Calculated properties

Within r2SCAN, the La2Rh2In (2 0 1) surface (P4/mbm, #127) is found to have an adsorption energy of whole CH4 in r2SCAN of -0.22 eV. Within r²SCAN+rVV10, Cs4PtTe (Pmn21) is found to have a calculated band gap of 2.09 eV.